Calculated properties

* Cl6GeKTl (space group F-43m): HSE06 hybrid DFT lowest optical phonon frequency at Γ (imaginary shown as negative) 12.08 cm⁻¹
* Ga3Ge2RhZr3 (space group P-62m): GGA-PBEsol lowest optical phonon frequency at Γ (imaginary shown as negative) 60.07 cm⁻¹
* As7Ga5In2 (space group R3m): PET-OMAD-S (machine-learned potential) lowest optical phonon frequency at Γ (imaginary shown as negative) 27.59 cm⁻¹, average lattice thermal conductivity at 300 K 13.07 W m-1 K-1, lattice contribution to the thermal conductivity normal to the c axis at 300 K 14.63 W m-1 K-1, c-axis lattice thermal conductivity at 300 K 9.946 W m-1 K-1, average κ_L at 300 K (isotopically pure) 13.17 W m-1 K-1
* La3Sb2Te (space group P-3m1): SevenNet-0 (machine-learned potential) lowest optical phonon frequency at Γ (imaginary shown as negative) 59.04 cm⁻¹
* Na2AcYS4 (space group P2/m), at 1.5 GPa: GGA-PBEsol lowest optical phonon frequency at Γ (imaginary shown as negative) 59.85 cm⁻¹
* CsBrF6 (space group R-3m), +2.25% biaxial strain in the (11-20) plane, other dimensions held: DFT-LDA lowest optical phonon frequency at Γ (imaginary shown as negative) 32.25 cm⁻¹
* HgSe3TeZn3 (space group P3m1): Stillinger-Weber (force field) lowest optical phonon frequency at Γ (imaginary shown as negative) 37.69 cm⁻¹
* GaLa3Sn2 (space group P-3m1): r2SCAN meta-GGA lowest optical phonon frequency at Γ (imaginary shown as negative) 41.89 cm⁻¹
* NbS3SeTa (space group P3m1): r2SCAN+rVV10 lowest optical phonon frequency at Γ (imaginary shown as negative) 28.14 cm⁻¹
* BaSrCrTaO6 (space group F-43m), at 4 GPa: MACE-MPA-0 (machine-learned potential) (remark: not the ground state) lowest optical phonon frequency at Γ (imaginary shown as negative) 34.08 cm⁻¹
* S2TeZn3 (space group Imm2): r2SCAN meta-GGA lowest optical phonon frequency at Γ (imaginary shown as negative) 67.89 cm⁻¹, average lattice thermal conductivity at 300 K 16.29 W m-1 K-1, average κ_L at 300 K (isotopically pure) 17.53 W m-1 K-1
* AsO5Ta (space group P4/nmm), -1.2% [110] uniaxial strain: GGA-PBEsol lowest optical phonon frequency at Γ (imaginary shown as negative) -73.49 cm⁻¹, direction-averaged optical dielectric constant 4.383, mean long-wavelength refractive index 2.094
* LaHCl2 (space group R3m): PBEsol+D3 lowest optical phonon frequency at Γ (imaginary shown as negative) 158.9 cm⁻¹
* InO2Pd (space group R-3m): SevenNet-0 (machine-learned potential) lowest optical phonon frequency at Γ (imaginary shown as negative) 89.43 cm⁻¹
* ditantalum silicide (space group I4/mcm): r2SCAN meta-GGA lowest optical phonon frequency at Γ (imaginary shown as negative) 110.0 cm⁻¹
* rhombohedral perovskite lanthanum aluminum oxide, +0.8% [0001] uniaxial strain: GGA-PBEsol lowest optical phonon frequency at Γ (imaginary shown as negative) -29.78 cm⁻¹